When H* on Mo(110) with 14.3 pre-adsorbed Si* per nm² (periodic surface cell of 1.75 square nanometres) is calculated with r2SCAN+rVV10//rev-vdW-DF2 (remark: the same calculation in rev-vdW-DF2 missed its lab check on clean surfaces; the surface itself rearranges; the clean surface's cell may differ in width), the coverage-induced change in adsorption energy from the clean surface (positive if weaker) is 0.34 eV.
We ran optB88-vdW//rev-vdW-DF2 on (CH3)2NNH2(ads) on Ru(0001) with an initial EtCp coverage of 1.9 per nm² (periodic surface cell of 1.59 square nanometres) (remark: the same calculation in rev-vdW-DF2 missed its lab check on clean surfaces; the clean surface's cell may differ in width) and found that its coverage-induced change in adsorption energy from the clean surface (positive if weaker) is 0.58 eV.